rev-vdW-DF2 gives PF2O(a) → PF2(a) + O(a) on the Ir(111) facet (remark: this method missed its lab check) an activation barrier relative to the adsorbed reactant of 1.79 eV.
rev-vdW-DF2 gives the reaction CH2OH* → CH2* + OH* on Al-terminated θ-CuAl2(001) (remark: this method missed its lab check) an activation barrier relative to the adsorbed reactant of 0.55 eV.
r2SCAN+rVV10//rev-vdW-DF2 predicts that CH3CHC(C)O(a) → CH2CHC(C)O(a) + H(a) on the Mo(321) facet (remark: the same calculation in rev-vdW-DF2 missed its lab check) has an activation barrier relative to the adsorbed reactant of 0.39 eV.
r2SCAN+rVV10//rev-vdW-DF2 gives the reaction Ru(acac)2(CO)* → Ru(acac)(CO)* + acac* on Ru(10-11) (acac: acetylacetonate) (remark: the same calculation in rev-vdW-DF2 missed its lab check; the barrier may be too low, as DFT didn't follow the whole path) an activation barrier relative to the adsorbed reactant of 0.63 eV.
RPBE//rev-vdW-DF2 predicts that the breakup of surface-bound SiHN(CH3)2 into surface-bound SiN(CH3)2 and H fragments on (021)-oriented, Si-terminated C49 TiSi2 (crystal axes chosen so that a < c < b) has an activation barrier relative to the adsorbed reactant of 0.23 eV.
optB88-vdW//rev-vdW-DF2 gives the reaction Ru(cyclo[CCHCHCHCHCH])* → Ru* + cyclo[CCHCHCHCHCH]* on Ru/Si-terminated CsCl-type RuSi(110) (remark: the same calculation in rev-vdW-DF2 missed its lab check) an activation barrier relative to the adsorbed reactant of 1.05 eV.
rev-vdW-DF2 predicts that dissociation of adsorbed SiH2Cl2 into adsorbed SiHCl2 and an adsorbed H atom on Si-terminated PtSi(011) (axes b < a < c) (remark: this method missed its lab check) has an activation barrier relative to the adsorbed reactant of 0.33 eV and a transition-state level on the energy profile, with the gas-phase reactant as zero of -0.03 eV.
optB88-vdW//rev-vdW-DF2 gives the reaction Al(iPr-amd)(C2H5)2* → Al(C2H5)2* + iPr-amd* on Al/Ni-terminated NiAl(110) (iPr-amd: N,N'-diisopropylacetamidinate) (remark: the same calculation in rev-vdW-DF2 missed its lab check; a much lower path may exist; DFT didn't follow the whole path) an activation barrier relative to the adsorbed reactant of 1.21 eV and a transition-state level on the energy profile, with the gas-phase reactant as zero of 0.06 eV.
RPBE//rev-vdW-DF2 gives the decomposition of surface-bound N2H4 to 2 surface-bound NH2 fragments on the Rh(111) facet an activation barrier relative to the adsorbed reactant of 0.33 eV and a transition-state level on the energy profile, with the gas-phase reactant as zero of -0.27 eV.
RPBE//rev-vdW-DF2 predicts that AlClI* → AlCl* + I* on Al/Co-terminated CoAl(110) (remark: a bond is so stretched that an adsorbate may be little more than its pieces) has an activation barrier relative to the adsorbed reactant of 0.17 eV.
r2SCAN+rVV10//rev-vdW-DF2 gives the reaction Hacac* → acac* + H* on Si-terminated CoSi2(111) (Hacac: acetylacetone (enol), acac: acetylacetonate) (remark: the same calculation in rev-vdW-DF2 missed its lab check) an activation barrier relative to the adsorbed reactant of 0.70 eV and a transition-state level on the energy profile, with the gas-phase reactant as zero of -0.46 eV.
rev-vdW-DF2 gives Cl loss from MoOCl* to give MoO* and Cl* on the Si-terminated (10-11) facet of hexagonal-phase MoSi2 (remark: this method missed its lab check) an activation barrier relative to the adsorbed reactant of 0.93 eV.
rev-vdW-DF2 predicts that Mo(NH2)(OH)* → Mo(H2O)(NH)* on the Mo/N-terminated β-Mo2N(001) surface (remark: this method missed its lab check; the program warned about an electronic state) has an activation barrier relative to the adsorbed reactant of 2.03 eV.
RPBE//rev-vdW-DF2 gives CHNH* → HCN* + H* on the Si-terminated tetragonal WSi2(112) surface an activation barrier relative to the adsorbed reactant of 1.01 eV.
optB88-vdW//rev-vdW-DF2 gives the surface reaction SiCH3* → CH3* + Si* on the Si-terminated NbSi2(10-12) surface (remark: the same calculation in rev-vdW-DF2 missed its lab check; the surface itself rearranges) an activation barrier relative to the adsorbed reactant of 1.69 eV.
r2SCAN+rVV10//rev-vdW-DF2 predicts that the reaction C2H4* → 2 CH2* on Al/Rh-terminated RhAl(110) (remark: the same calculation in rev-vdW-DF2 missed its lab check) has an activation barrier relative to the adsorbed reactant of 1.95 eV and a transition-state level on the energy profile, with the gas-phase reactant as zero of 0.68 eV.